Calculated properties

| formula | space group | theory | result |
|---|---|---|---|
| Tb3AlC | Pm-3m, cubic | DFT-r2SCAN | states at the Fermi level per eV per atom of its element (Tb 5d) 0.15; states at the Fermi level per eV per atom of its element (Al 3p) 0.13; states at the Fermi level per eV per atom of its element (C 2p) 0.12 |
| Ba2GaSnN | P21/m | r2SCAN+rVV10 | states at the Fermi level per eV per atom of its element (Ba 5d) 0.061; states at the Fermi level per eV per atom of its element (Ga 4s) 0.001; states at the Fermi level per eV per atom of its element (Ga 4p) 0.082; states at the Fermi level per eV per atom of its element (Sn 5s) 0.001; states at the Fermi level per eV per atom of its element (Sn 5p) 0.072; states at the Fermi level per eV per atom of its element (N 2p) 0.040 |
| Ba3Cu2Ga4 | P-6m2, hexagonal | DFT-r2SCAN | states at the Fermi level per eV per atom of its element (Ba 5d) 0.64; states at the Fermi level per eV per atom of its element (Cu 3d) 0.087; states at the Fermi level per eV per atom of its element (Ga 4s) 0.015; states at the Fermi level per eV per atom of its element (Ga 4p) 0.60 |
| Zr2Pt2In | P42/mnm | DFT-r2SCAN | states at the Fermi level per eV per atom of its element (Zr 4d) 0.74; states at the Fermi level per eV per atom of its element (Pt 5d) 0.16; states at the Fermi level per eV per atom of its element (In 5s) 0.030; states at the Fermi level per eV per atom of its element (In 5p) 0.37 |